Computed values

At the r2SCAN+rVV10 level, Mo4SeTe7 [Pm] shows a volume per atom of 25.2 Å3/atom.